Compound; Space group; System; Method; Result
hexagonal Au-Ga-Sn compound Au₂Ga₂Sn; No. 194; (0001) surface, d_slab = 12.8 Å; OFR2; work function 4.1 eV
CsScS2; R3m; (11-20) surface, 17.2 Å film; HISS; electron affinity 1.3 eV